Simulation summary

In4GeS3 [Pmmn]; r2SCAN+rVV10; germanium 4p band centre (filled states only, Fermi level at zero) -3.24 eV; 3p orbital population per S atom (occupied states) 4.6; sulfur 3p band centre (filled states only, Fermi level at zero) -4.30 eV
La6Sb2PTe3 [C2/m, no. 12]; r2SCAN+rVV10; antimony 5p band centre (filled states only, Fermi level at zero) -2.35 eV; 3p orbital population per P atom (occupied states) 3.8; phosphorus 3p band centre (filled states only, Fermi level at zero) -2.69 eV; 5s orbital population per Te atom (occupied states) 1.6; tellurium 5s band centre (filled states only, Fermi level at zero) -11.93 eV; 5p orbital population per Te atom (occupied states) 4.4
Y2ScCSb [P4/mmm]; r²SCAN; antimony 5s band centre (filled states only, Fermi level at zero) -10.35 eV; 5p orbital population per Sb atom (occupied states) 3.8; antimony 5p band centre (filled states only, Fermi level at zero) -3.71 eV
Y5BiTe5 [C2/m, no. 12]; r2SCAN+rVV10; tellurium 5s band centre (filled states only, Fermi level at zero) -12.25 eV; 5p orbital population per Te atom (occupied states) 4.6; tellurium 5p band centre (filled states only, Fermi level at zero) -3.87 eV
Y4As3P [Cmmm, no. 65]; r²SCAN; phosphorus 3p band centre (filled states only, Fermi level at zero) -2.34 eV
La6BiAs3P2 [C2/m, no. 12]; r2SCAN+rVV10; bismuth 6p band centre (filled states only, Fermi level at zero) -1.45 eV; 4s orbital population per As atom (occupied states) 1.5; arsenic 4s band centre (filled states only, Fermi level at zero) -9.67 eV; 4p orbital population per As atom (occupied states) 3.9; arsenic 4p band centre (filled states only, Fermi level at zero) -1.71 eV; 3p orbital population per P atom (occupied states) 4.0
NdAgAs2 [Pnma, no. 62]; r²SCAN; arsenic 4p band centre (filled states only, Fermi level at zero) -2.76 eV
EuRu4Sb12 [Im-3]; r²SCAN; antimony 5s band centre (filled states only, Fermi level at zero) -9.04 eV; 5p orbital population per Sb atom (occupied states) 3.2; antimony 5p band centre (filled states only, Fermi level at zero) -2.76 eV
La6GeAs3S2 [C2/m, no. 12]; r2SCAN+rVV10; sulfur 3p band centre (filled states only, Fermi level at zero) -4.21 eV
Y2Fe2Si2C [C2/m]; r²SCAN; carbon 2p band centre (filled states only, Fermi level at zero) -3.74 eV
HfTi3As4 [P3m1, no. 156]; r²SCAN; arsenic 4p band centre (filled states only, Fermi level at zero) -3.85 eV
LaScFe2Ge2C [Cm]; r²SCAN; iron 3d band centre (filled states only, Fermi level at zero) -2.64 eV; 4s orbital population per Ge atom (occupied states) 1.4; germanium 4s band centre (filled states only, Fermi level at zero) -8.97 eV; 4p orbital population per Ge atom (occupied states) 3.1; germanium 4p band centre (filled states only, Fermi level at zero) -3.01 eV; 2p orbital population per C atom (occupied states) 3.4
HfVCAs [P-3m1, no. 164]; r²SCAN; arsenic 4s band centre (filled states only, Fermi level at zero) -11.72 eV; 4p orbital population per As atom (occupied states) 3.6; arsenic 4p band centre (filled states only, Fermi level at zero) -3.83 eV
In8SnBi2 [Immm, no. 71]; r²SCAN; tin 5p band centre (filled states only, Fermi level at zero) -3.27 eV; 6s orbital population per Bi atom (occupied states) 1.7; bismuth 6s band centre (filled states only, Fermi level at zero) -10.71 eV; 6p orbital population per Bi atom (occupied states) 3.1; bismuth 6p band centre (filled states only, Fermi level at zero) -2.69 eV
Rb3AgU2Se6 [C2/m]; r2SCAN+rVV10; uranium 5f band centre (filled states only, Fermi level at zero) -1.03 eV; 4p orbital population per Se atom (occupied states) 4.7; selenium 4p band centre (filled states only, Fermi level at zero) -2.76 eV
LaPtBi2 [P4/nmm, no. 129]; r2SCAN+rVV10; bismuth 6s band centre (filled states only, Fermi level at zero) -11.07 eV; 6p orbital population per Bi atom (occupied states) 3.2; bismuth 6p band centre (filled states only, Fermi level at zero) -2.79 eV